Task: estimate the SevenNet-l3i5 (machine-learned potential) result for CuAg3Zn2Si2Te8 in No. 5.
Answer: B_0 39 GPa

Task: estimate the EAM (force field) result for TaAg3Pt5 in No. 44.
Answer: B_0 206 GPa

Q: What does HSE06 give for V5B2C in No. 140?
A: The B_0 is 296 GPa.

Q: What does MACE-MPA-0 (machine-learned potential) give for La3Pt3Ge in P-1?
A: The B_0 is 78 GPa.